First-principles data

According to r2SCAN, Zn3S2Se [P63mc] has a lattice parameter a of 3.870 Å, a c-axis lattice parameter of 19.07 Å, a ρ_calc of 4.554 g/cc and an average nearest-neighbor distance of 2.353 Å.

According to GAM, La2Zn2AsSbO2 [P4mm] has a bulk modulus of 52 GPa.